Calculations on diethyl disulfide adsorbed on amorphous SiO2 with 4.1 OH/nm² (1.45 nm² cell, gas at 10 Pa) with transition-state theory on r2SCAN+rVV10 (remark: not checked against measurements; one patch of a glass that a learned potential made; the slab has a lower form) yield a common logarithm of the fraction of sites occupied by the intact molecule at equilibrium at 250 °C, disregarding reactions of -3.7. Calculations on tetrakis(ethylmethylamido)hafnium adsorbed on a full inhibitor layer of (dimethylamino)trimethylsilane (bound by SiMe3(NMe2) → SiC5H14N* + ½ H2; 1.9 per nm²), less one molecule per cell, on clean (0001) facet of Ru (1.57 nm² cell, gas at 10 Pa) with transition-state theory on optB88-vdW//r2SCAN+rVV10 (remark: not checked against measurements; the inhibitors move aside, over an unknown barrier; with estimated vibrations) yield a common logarithm of the fraction of sites occupied by the intact molecule at equilibrium at 250 °C, disregarding reactions of 0.0. With transition-state theory on ωB97M-V//r2SCAN+rVV10, we obtain for bis(ethylcyclopentadienyl)ruthenium adsorbed on a full inhibitor layer of acetic acid (bound by AcOH + NH2* → C2H3O2* + NH3; 4.3 per nm²), less one molecule per cell, on amorphous Si3N4 film surface with NH2 and NH site densities of 4.3 and 4.3 nm⁻², respectively (1.16 nm² cell, gas at 10 Pa) (remark: not checked against measurements; one patch of a glass that a learned potential made; the slab has a lower form; with estimated vibrations) a common logarithm of the fraction of sites occupied by the intact molecule at equilibrium at 250 °C, disregarding reactions of -4.4. Calculations on H2 adsorbed on a full inhibitor layer of (dimethylamino)trimethylsilane (bound by SiMe3(NMe2) + H* → SiC3H9* + C2H7N; 2.7 per nm²) on amorphous Al2O3 with 7.2 OH/nm² (1.11 nm² cell, gas at 10 Pa) with transition-state theory on HSE06-D3(BJ)//r2SCAN+rVV10 (remark: r2SCAN+rVV10 missed its lab check on layers' densities and losses; one patch of a glass that a learned potential made; the slab has a lower form) yield a common logarithm of the fraction of sites occupied by the intact molecule at equilibrium at 250 °C, disregarding reactions of -6.9. With transition-state theory on ωB97M-V//r2SCAN+rVV10, we obtain for bis(cyclopentadienyl)dimethylhafnium adsorbed on a full inhibitor layer of bis(dimethylamino)dimethylsilane (bound by SiMe2(NMe2)2 + H* → SiC4H12N* + C2H7N; 1.7 per nm²), less one molecule per cell, on amorphous HfO2 with 6.7 OH per nm² (1.19 nm² cell, gas at 10 Pa) (remark: not checked against measurements; one patch of a glass that a learned potential made; with estimated vibrations) a common logarithm of the fraction of sites occupied by the intact molecule at equilibrium at 250 °C, disregarding reactions of -2.2. Calculations on tetrakis(dimethylamido)molybdenum adsorbed on a full inhibitor layer of acetylacetone (enol) (bound by Hacac → C5H7O2* + ½ H2; 2.7 per nm²), less one molecule per cell, on bare W(110) (1.48 nm² cell, gas at 10 Pa) with transition-state theory on r2SCAN+rVV10 (remark: not checked against measurements; it binds more strongly between the inhibitors; rates may be too high at low temperature; with estimated vibrations) yield a common logarithm of the fraction of sites occupied by the intact molecule at equilibrium at 250 °C, disregarding reactions of -4.6. Calculations on MoO2Cl2 adsorbed on a full inhibitor layer of butyltrihydroxysilane (bound by Si(nBu)(OH)3 → SiC4H11O3* + ½ H2; 5.6 per nm²), less one molecule per cell, on TiN(100) (clean surface) (1.78 nm² cell, gas at 10 Pa) with transition-state theory on rev-vdW-DF2//r2SCAN+rVV10 (remark: not checked against measurements; it binds more strongly between the inhibitors; with estimated vibrations) yield a common logarithm of the fraction of sites occupied by the intact molecule at equilibrium at 400 °C, disregarding reactions of -9.7. With transition-state theory on r2SCAN+rVV10, we obtain for tricarbonyl(trimethylenemethane)ruthenium adsorbed on a full inhibitor layer of methanesulfonic acid (bound by MeSO3H → CH3SO3* + ½ H2; 5.4 per nm²) on clean (111) facet of Cu (1.48 nm² cell, gas at 10 Pa) (remark: not checked against measurements; the reference layer relaxed to a lower form; with estimated vibrations) a common logarithm of the fraction of sites occupied by the intact molecule at equilibrium at 250 °C, disregarding reactions of -9.6. With transition-state theory on rev-vdW-DF2//r2SCAN+rVV10, we obtain for tricarbonyl(cycloheptatriene)molybdenum adsorbed on a full inhibitor layer of ethanol (bound by EtOH → C2H5O* + ½ H2; 5.9 per nm²) on bare Mo(110) (1.54 nm² cell, gas at 10 Pa) (remark: not checked against measurements; it binds more strongly between the inhibitors; with estimated vibrations) a common logarithm of the fraction of sites occupied by the intact molecule at equilibrium at 250 °C, disregarding reactions of -9.9.